Computed values

Crystal  Symmetry  System  Functional  Remark  Result
monoclinic HfO2  -  Y_Hf-W_Hf complex, 0 charge state, S = 1/2, symmetry close to C1  HSE06  -  net unpaired spin on all hafnium atoms combined 0.03 electrons; net unpaired spin on all oxygen atoms combined 0.21 electrons; net unpaired spin on all tungsten atoms combined 0.76 electrons; net unpaired spin on all yttrium atoms combined 0.00 electrons
quartz (SiO2)  P3_221, No. 154  Sn_Si-Hf_Si complex, -1 charge state, S = 1/2, symmetry close to C1  PBEsol on HSE06 geometries  a lower, rearranged state exists  net unpaired spin on all hafnium atoms combined 0.00 electrons; net unpaired spin on all oxygen atoms combined 0.56 electrons; net unpaired spin on all silicon atoms combined 0.02 electrons; net unpaired spin on all tin atoms combined 0.42 electrons
HfSiO4  I4_1/amd, No. 141  Si_Hf-Si_Hf complex, spin-1 center in the +2 charge state, symmetry close to C1  r2SCAN on HSE06 geometries  -  net unpaired spin on all hafnium atoms combined -0.02 electrons; net unpaired spin on all oxygen atoms combined 2.04 electrons; net unpaired spin on all silicon atoms combined -0.02 electrons
ordered Hf0.5Zr0.5O2  Pc, No. 7  V_Zr-W_Hf complex, polar orthorhombic polymorph, (001) planes occupied alternately by hafnium and zirconium, defect with net charge -1, electron spin 1/2 and symmetry close to C1  r2SCAN on HSE06 geometries  this charge is never the stable one  net unpaired spin on all hafnium atoms combined 0.00 electrons; net unpaired spin on all oxygen atoms combined 1.02 electrons; net unpaired spin on all tungsten atoms combined 0.00 electrons; net unpaired spin on all zirconium atoms combined -0.02 electrons
beta-Si3N4  -  Si_N-Hf_Si complex, -2 charge state, spin-1/2, at the N site with 3 Si neighbors at an average distance of 1.74 Å, near-C1 symmetry  HSE06  -  net unpaired spin on all hafnium atoms combined 0.17 electrons; net unpaired spin on all nitrogen atoms combined 0.27 electrons; net unpaired spin on all silicon atoms combined 0.56 electrons